CH$_{2}$CNHCH on Co/Si-terminated CoSi(100) | rev-vdW-DF2 | net Bader charge on the adsorbate -0.88 e | work function change on adsorption (one adsorbate per 1.17 nm²) -0.65 eV | highest harmonic wavenumber of the adsorbate 3385 cm-1
CH3O adsorbed on Ru(10-15) | rev-vdW-DF2 | net Bader charge on the adsorbate -0.47 e | work function change on adsorption (one adsorbate per 1.35 nm²) -0.18 eV | highest harmonic wavenumber of the adsorbate 3000 cm-1
1,3-dimethylimidazol-2-ylidene adsorbed on bare Co(0001), associative (non-dissociative) adsorption at 1.19 nm⁻² | r2SCAN+rVV10 | net Bader charge on the adsorbate 0.04 e | work function change on adsorption -2.05 eV | magnitude of the adsorbate's Hirshfeld spin moment 0.12 μB
clean beta-phase Si$_{3}$N$_{4}$(10$\bar{1}$0) substrate after H$_{2}$S adsorption, associative (non-dissociative) adsorption at 0.76 nm⁻² | r2SCAN+rVV10 | net Bader charge on the adsorbate 0.10 e | vacuum level shift on adsorption -1.11 eV
NEtMe2 adsorbed on bare Cu(111), associative (non-dissociative) adsorption at 1.14 nm⁻² | r2SCAN+rVV10 | net Bader charge on the adsorbate 0.03 e | work function change on adsorption -1.32 eV
NF$_{3}$ on Si-CH$_{3}$-terminated α-cristobalite SiO$_{2}$(101) (4.9 Si-CH$_{3}$ per nm²), associative (non-dissociative) adsorption at 0.61 nm⁻² | r2SCAN+rVV10 (remark: at best metastable, as a reacted form is lower in r2SCAN+rVV10) | net Bader charge on the adsorbate -0.02 e | vacuum level shift on adsorption 0.06 eV
Cl$_{2}$-adsorbed hydroxylated bixbyite Y$_{2}$O$_{3}$ (111) surface, 3.1 bridging OH groups/nm², associative (non-dissociative) adsorption at 0.52 nm⁻² | r2SCAN+rVV10 (remark: partly dissociated, with a bond stretched by over 18%) | net Bader charge on the adsorbate -0.54 e | vacuum level shift on adsorption 0.83 eV
XeF$_{2}$ on the bare (110) surface of rutile SnO$_{2}$, associative (non-dissociative) adsorption at 0.78 nm⁻² | r2SCAN+rVV10 (remark: at best metastable, as a reacted form is lower in r2SCAN+rVV10) | net Bader charge on the adsorbate 0.04 e | vacuum level shift on adsorption -0.66 eV
HNEtMe adsorbed on fluorinated α-Al2O3(0001), with 15.3 bridging F per nm², associative (non-dissociative) adsorption at 0.73 nm⁻² | r2SCAN+rVV10 | net Bader charge on the adsorbate 0.03 e | vacuum level shift on adsorption -0.31 eV
Ir(cyclo[CCHCHCHCH])(CO)2 adsorbed on Ir(211) | rev-vdW-DF2 | net Bader charge on the adsorbate -0.26 e | work function change on adsorption (one adsorbate per 1.82 nm²) -0.21 eV | highest harmonic wavenumber of the adsorbate 3110 cm-1
EtSH adsorbed on 4H-SiC(0001), with one OH on each top Si atom, associative (non-dissociative) adsorption at 1.02 nm⁻² | r2SCAN+rVV10 (remark: an idealized termination) | net Bader charge on the adsorbate 0.02 e | vacuum level shift on adsorption 0.10 eV
H$_{2}$O on unpassivated, bare Rh(111), associative (non-dissociative) adsorption at 1.01 nm⁻² | r2SCAN+rVV10 | net Bader charge on the adsorbate 0.06 e | work function change on adsorption -0.53 eV
MeOH adsorbed on TiN(111), with a full layer of O in the places of the next N, associative (non-dissociative) adsorption at 1.08 nm⁻² | r2SCAN+rVV10 (remark: an idealized termination) | net Bader charge on the adsorbate 0.10 e | work function change on adsorption -1.28 eV
MoCl$_{5}$ on Mo(110) with 5.3 preadsorbed Cl atoms per nm², A = 1.12 nm² | rev-vdW-DF2 (remark: the layer rearranges into a higher form than its reference, and a lower one may exist; it may split as it lands) | net Bader charge on the adsorbate -1.50 e | work function change on adsorption 0.95 eV | highest harmonic wavenumber of the adsorbate 326 cm-1
thiophene adsorbed on a free monolayer of MoS2, associative (non-dissociative) adsorption at 0.72 nm⁻² | r2SCAN+rVV10 | net Bader charge on the adsorbate 0.05 e | vacuum level shift on adsorption -0.14 eV
SiCl4 adsorbed on bare Pd(111), coverage 0.95 per nm², intact | r2SCAN+rVV10 (remark: at best metastable, as a reacted form is lower in r2SCAN+rVV10) | net Bader charge on the adsorbate -0.05 e | work function change on adsorption 0.15 eV
CHF3 adsorbed on bare NiAl(110), coverage 1.08 per nm², intact | r2SCAN+rVV10 | net Bader charge on the adsorbate -0.05 e | work function change on adsorption 0.27 eV
Hf(HN(CH3)2)(N(CH3)2)3(NH2) adsorbed on Hf/N-terminated HfN(100) | rev-vdW-DF2 (remark: the program warned about an electronic state) | net Bader charge on the adsorbate -0.86 e | work function change on adsorption (one adsorbate per 1.54 nm²) -0.88 eV | highest harmonic wavenumber of the adsorbate 3433 cm-1
Cl2 adsorbed on Si(110), with one H on each top Si atom, coverage 0.80 per nm², intact | r2SCAN+rVV10 (remark: at best metastable, as a reacted form is lower in r2SCAN+rVV10) | net Bader charge on the adsorbate -0.08 e | vacuum level shift on adsorption 0.21 eV
iPrOH adsorbed on Si0.5Ge0.5(100), with OH on each dimer's Si and H on its Ge, on alternate sides of the row, coverage 0.82 per nm², intact | r2SCAN+rVV10 (remark: one random arrangement of the alloy) | net Bader charge on the adsorbate 0.01 e | vacuum level shift on adsorption -0.19 eV
star-C4 adsorbed on Al-terminated θ-CuAl2(001), star-C4: three bare carbon atoms around a fourth | rev-vdW-DF2 (remark: the surface itself rearranges) | net Bader charge on the adsorbate -5.21 e | work function change on adsorption (one adsorbate per 1.46 nm²) 0.18 eV | highest harmonic wavenumber of the adsorbate 1148 cm-1
Ti(cyclo[CCHCHCHCH]) adsorbed on Si-terminated C54-TiSi2(111) precovered with 8.8 Si per nm², A = 1.36 nm² | rev-vdW-DF2 | net Bader charge on the adsorbate 0.15 e | work function change on adsorption -0.40 eV | highest harmonic wavenumber of the adsorbate 3149 cm-1
W(NtBu)2(NMe2)2 adsorbed on a free monolayer of h-BN, associative (non-dissociative) adsorption at 0.74 nm⁻² | r2SCAN+rVV10 | net Bader charge on the adsorbate 0.00 e | vacuum level shift on adsorption -0.09 eV
CH$_{3}$CH(CH$_{3}$)NCHCNC(CH$_{2}$)CH$_{3}$ adsorbed on Ni-terminated δ-Ni$_{2}$Si(100) (axes b < a < c) | rev-vdW-DF2 | net Bader charge on the adsorbate -0.24 e | work function change on adsorption (one adsorbate per 1.57 nm²) -0.82 eV | highest harmonic wavenumber of the adsorbate 3091 cm-1